Calculated properties

thermal ALD of TiSi on Si-terminated TiSi(210) (axes b < c < a) from Ti(N(CH3)2)3Cp, then Si3H8, doses: 10 Pa for 2 s then 100 Pa for 10 s, with 5 s purges | a mean-field microkinetic model on r2SCAN+rVV10//rev-vdW-DF2 (worse than guessing on published processes) (remark: this model missed its lab check; the model has no sink for the precursor's carbon, so any that stays limits growth; no growth of TiSi, with solid SiC favoured; that may be false, as this functional puts deposition too far uphill) | net Si loading per cycle at T = 100 °C 0.00 atoms/nm² | net Ti loading per cycle at T = 100 °C 0.00 atoms/nm² | net Si loading per cycle at T = 300 °C 0.00 atoms/nm² | net Ti loading per cycle at T = 300 °C 0.00 atoms/nm² | net Si loading per cycle at T = 400 °C 0.00 atoms/nm² | net Ti loading per cycle at T = 400 °C 0.00 atoms/nm²
thermal ALD of ZrSi2 on ZrSi2(021) with Si termination (lattice axes c < a < b), ZrBr4 then SiH2Cl2, doses: 10 Pa for 2 s then 100 Pa for 10 s, with 5 s purges | a mean-field microkinetic model on rev-vdW-DF2 (worse than guessing on published processes) (remark: this model missed its lab check; some by-products' volatility is assumed; no growth of ZrSi2; that may be false, as this functional puts deposition too far uphill) | net Si loading per cycle at T = 300 °C 0.00 atoms/nm² | net Zr loading per cycle at T = 300 °C 0.00 atoms/nm² | net Si loading per cycle at T = 400 °C 0.010 atoms/nm² | net Zr loading per cycle at T = 400 °C 0.0051 atoms/nm²